formula & symmetry & system & functional & remark & conduction-band effective mass [m_e] \\
\hline
Mg$_{3}$HgO$_{4}$ & C2/m & - & mBJ & - & 0.39 \\
Mg$_{2}$CdZnS$_{4}$ & P-4m2 & - & GGA-PBEsol & - & 0.20 \\
AgBiF4 & P4/mmm & - & GGA-PBEsol & - & 0.48 \\
TeAsBr & P3m1 & - & r²SCAN & - & 0.24 \\
MgGeN$_{2}$ & R-3m & - & PBEsol+D3 & - & 0.39 \\
CsRb$_{7}$Te$_{4}$ & Pm & - & r²SCAN & - & 0.28 \\
Mg$_{2}$CdZnSe$_{4}$ & P-42m & - & GGA-PBEsol & - & 0.13 \\
KLuRuH$_{6}$ & F-43m & - & LDA & - & 0.67 \\
Cs$_{2}$SnCl$_{2}$I$_{2}$ & I4/mmm & - & LDA & - & 0.21 \\
Mg$_{3}$CdSTe$_{3}$ & R3m & - & r²SCAN & - & 0.21 \\
NaScSTe & Cc & - & GGA-PBEsol & doubtful: it relaxed to a cell whose proportions differ from the given one's by over 8% & 0.71 \\
MgCd$_{3}$SeS$_{3}$ & R3m & - & LDA & - & 0.14 \\
CoIr$_{3}$Sb$_{4}$TeSe$_{3}$ & R3 & - & optB88-vdW+U & - & 0.42 \\
Ba3STe2 & I4/mmm & - & PBEsol+D3 & doubtful & 0.38 \\
Ca4Sc6O13 & I-43m & - & r²SCAN & - & 0.57 \\
CsSrGaCl$_{6}$ & P312 & - & r²SCAN+SOC & - & 0.93 \\
Fr$_{2}$Rb$_{4}$IBr$_{5}$ & C2/m & - & GGA-PBEsol & - & 0.35 \\
Al$_{3}$P$_{2}$N & I-4m2 & - & LDA & - & 0.25 \\
Ag$_{2}$InGaO$_{4}$ & P-6m2 & - & r²SCAN & - & 0.33 \\
Ba$_{4}$SSe$_{3}$ & P4/mmm & - & r²SCAN & doubtful & 0.43 \\
Mg$_{3}$BN$_{3}$ & P4/mmm & - & r²SCAN+rVV10 & - & 0.29 \\
ScAuO$_{2}$ & P6$_{3}$/mmc & -0.5% biaxial strain in the (0001) plane & AM05 & - & 0.58 \\
Y$_{3}$Lu$_{3}$WO$_{12}$ & R3 & - & r²SCAN & doubtful & 5.20 \\
BaSiF6 & Fm-3m & - & vdW-DF-cx & - & 0.49 \\